Within DD-PBE0 on HSE06 geometries, the sulfur–lutetium complex (S_{O}–Lu_{Hf}) in monoclinic HfO2 (charge 0, spin 1/2, on the O site with 3 Hf at a mean 2.08 Å, about C1 symmetry, nucleus: O with 3 Hf at 2.08 to 2.15 Å, 2.57 Å from the atom with the most spin) (remark: this charge is never the stable one) is found to have an isotropic ¹⁷O hyperfine coupling a of -6.92 MHz, an axial ¹⁷O hyperfine coupling b (A∥ = a + 2b) of -5.08 MHz, a quadrupole coupling eQVzz/h of ¹⁷O of -1.36 MHz and a net spin on the atom (in its Voronoi cell) of 0.030 electrons. A C atom (in C12H29N3Ta; bonded to 2 H, N and C; one of 4 alike) of the adsorbed product of the step N-H* + Ta(NtBu)(NEt2)3 → N-Ta(NtBu)(NEt2)2* + HNEt2 on β-Si3N4(0001) (6.0 NH2/nm², 6.0 NH/nm²) (areal coverage of 0.67 per square nanometer) was studied in HSE06 ΔSCF on r²SCAN+rVV10 geometries (remark: not checked against measurements; the product may have lower forms), where its core-level C 1s binding-energy shift (relative to C bonded to 2 H, N and C in gaseous Ta(NtBu)(NEt2)3, a mean over 6 such atoms) equals -0.82 eV. Within RPBE ΔSCF on r²SCAN+rVV10 geometries, an N atom (bonded to 2 C and Hf; one of 2 alike) of intact adsorbed HfCp(NMe2)3 on bare W(110) (coverage 0.88 per nm²) (remark: its lab check passed, but had no case like this; partly dissociated, with a bond stretched by over 18%) is found to have a core-level N 1s binding energy (from the Fermi level, calibrated to one measured line) of 397.79 eV. Ga at the coincidence interface of Mo(110) with TiN(001) (one solute atom per 0.84 nm², matched at 12:10 surface cells, rotated by 26.2°, TiN strained by -1.9% and -4.1%) was studied in DFT-r2SCAN (remark: not checked against measurements; an idealized interface, with no sites tried inside the TiN; the fracture surfaces are metastable), where its free-surface segregation energy from a substitutional site in bulk Mo (negative if bound) (solute on the TiN fracture surface) equals 1.11 eV. Within r²SCAN-D4/SMD//B3LYP-D4 with no outer waters, the reaction [Ce(C2O4)(H2O)6]²⁺ + C2O4²⁻ ⇌ [Ce(C2O4)2(H2O)5] + H2O in aqueous solution (ligand, in any protonation state: oxalate) (remark: the same calculation in ωB97M-V/SMD missed its lab check; the method's mean absolute error on like measurements is 10.1 log units) is found to have a log10 of the binding constant at 25 °C of 20.6. (001)-oriented polar orthorhombic Hf0.5Zr0.5O2 (space group Pca2_1) between short-circuited oxygen-terminated RuO2(100) electrodes (8 cation planes thick, ordered alloy, rutile RuO2 strained to fit the film, abrupt single-domain model, polarization counted from cubic fluorite, with 1/2 O removed and 1/2 N added for each outermost cation at its top interface, polarized toward the top interface) was studied in r²SCAN+rVV10 (remark: the same calculation in HSE06 missed its lab check; an electrode reconstructed; the film became distorted at an interface), where its electron barrier (interface that the polarization points away from) equals 3.81 eV, its electron barrier (interface that the polarization points toward) equals 1.93 eV, its hole barrier (interface that the polarization points away from) equals 0.79 eV and its hole barrier (interface that the polarization points toward) equals 2.67 eV. bond cleavage in TaNI3* yielding TaNI2* + I* on ε-TaN(10-11) terminated by N atoms was studied in harmonic transition-state theory on rev-vdW-DF2 (remark: this method missed its lab check on barriers; the saddle has no imaginary mode on a rigid slab), where its log10 of the forward rate constant in s⁻¹ (200 °C) equals 12.2, its log10 of the forward rate constant in s⁻¹ (300 °C) equals 12.2, its log10 of the forward rate constant in s⁻¹ (400 °C) equals 12.2 and its log10 of the backward rate constant in s⁻¹ (300 °C, per site at unit coverages) equals 7.0. Within r²SCAN+rVV10, the etch step Cl2(g) → Cl (on 1 Ge) + Cl (on 1 O) (Cl2 breaking its Cl-Cl bond) on GeO2(110) (rutile, P4_2/mnm, clean surface) (simulation box with 1.07 nm² in-plane area) (remark: not checked against measurements; sensitive to the slab's thickness) is found to have an activation barrier (from the adsorbed state) of 0.75 eV, a transition-state energy (relative to the separated reactants) of 0.15 eV, a reverse barrier of 0.89 eV and an overall barrier (largest rise from any state to a later one) of 0.75 eV. Within r²SCAN+rVV10, the band of the skeletal bend at N bonded to two C and Mo (mixed with the skeletal bend at Mo bonded to three N and O; torsion of CH3 bonded to N; one mode per cell) at the reacting site before the step O-Mo(NMe2)3* → O-MoH(NMe2)2* + MeN=CH2 (earlier: Mo(NMe2)4 binds at O-H and loses NMe2 as HNMe2) on α-cristobalite SiO2(101) with a single-silanol density of 4.9 nm⁻² (computational cell 1.6 nm² in area) (remark: such values missed their lab check in r2SCAN+rVV10; less sure, as it couples to atoms that were held) is found to have a harmonic wavenumber of 304 cm-1 and a harmonic wavenumber with D in place of H of 264 cm-1. Within DFT-r2SCAN, a Ga atom (bonded to 4 O; 3.35 Å from the defect) at interstitial H (charge -1; as H on metal; nearest metals Ga at 1.6 Å, In at 1.9 Å, Ga at 2.9 Å, In at 3.3 Å and Ga at 3.4 Å) in non-crystalline In–Ga–Zn oxide with [In]:[Ga]:[Zn] = 2:3:1 (remark: not checked against measurements; a learned potential made the glass; usually not the lowest form at this charge; includes a lasting rearrangement of the glass; without the cell's charged background, about 0.2 eV higher per unit of positive charge; with the core hole its sign may differ) is found to have an initial-state Ga 1s binding-energy shift (relative to its element's mean in the defect-free film) of -0.23 eV and an initial-state Ga 1s binding-energy shift (relative to the same atom without the defect) of 0.09 eV. Within rev-vdW-DF2, one Si_Ti substitutional defect at 0.2 Å depth under the TiN(100) surface (remark: this method missed its lab check on pure metals) is found to have a substitution energy (Si taken from solid Si, Ti returned to solid Ti) of 3.57 eV. Within DFT-HSE06, a nitrogen atom occupying an oxygen lattice site (N_{O}) in monoclinic ZrO2 (P21/c) (O site with 4 Zr ligands, mean bond length 2.21 Å, net spin moment 1 μB when the charge is 0 and 0 μB when it is -1, metastable geometry at charge 0) (remark: one charge is never the lowest (negative U)) is found to have a transition level above valence band (0/-1) of 1.44 eV and a transition level below conduction band (0/-1) of 3.85 eV. Within BEEF-vdW on rescaled rev-vdW-DF2 geometries, Mo substituting for one Ti atom at a depth of 0.2 Å in Si/Ti-terminated Ti5Si3(0001) (remark: the same calculation in rev-vdW-DF2 missed its lab check on pure metals) is found to have a substitution energy (Mo taken from solid Mo, Ti returned to solid Ti) of 0.57 eV and a segregation energy (from the like site 5.1 Å deep, negative if this site is favored) of -0.12 eV. An O atom (bonded to 2 In, 1 Ga and 1 Zn; 3.16 Å from the defect) at an O vacancy (charge +2; the missing O was bonded to 2 In, 1 Ga and 1 Zn; nearest metals In at 2.1 Å, Zn at 2.3 Å, Ga at 2.5 Å, In at 2.7 Å and In at 3.4 Å) in non-crystalline In–Ga–Zn oxide with [In]:[Ga]:[Zn] = 4:2:3 was studied in DFT-r2SCAN (remark: such values missed their lab check; a learned potential made the glass), where its quadrupole coupling C_Q of ¹⁷O equals 3.60 MHz and its field-gradient asymmetry η equals 0.57. Within DFT-HSE06, a missing oxygen atom with 2 added hydrogen atoms near the interface of o-Hf0.5Zr0.5O2(100) on a-SiO2 (at a depth of 3.0 Å in orthorhombic Hf0.5Zr0.5O2, measured from interface 1) (remark: one site in one model; this method missed its lab check) is found to have an isotropic Zr-91 hyperfine coupling of the atom with the most spin (charge state -1) of 88.7 MHz. Within DFT-r2SCAN, HfO2:Nd (Pca2₁, 6.25% cation-site substitution, 1.56% of O sites vacant for charge balance) (biaxially strained (-2%) (111) film, single Hf30Nd2O63 SQS, coherent polarization reversal through the tetragonal structure) (remark: the same calculation in r2SCAN+rVV10 missed its lab check; real films switch at far lower fields) is found to have an intrinsic coercive field from the path's steepest slope (forward) of 9.2 MV/cm and an intrinsic coercive field from the path's steepest slope (backward) of 8.1 MV/cm.